Computed values

With r2SCAN+U+rVV10, we obtain for LiTiCl3 (F222) a calculated density of 2.63 g/cm3. With r2SCAN+D4, we obtain for C2SF6 (P21/m) a formation energy per atom of -1.13 eV per atom. Calculations on WCl4 (Fdd2) with r2SCAN meta-GGA yield a cell volume per atom of 24.6 Å³ per atom. Calculations on BaLaBiMnO6 (P-1) with r2SCAN+U yield a calculated density of 7.45 g/cm3.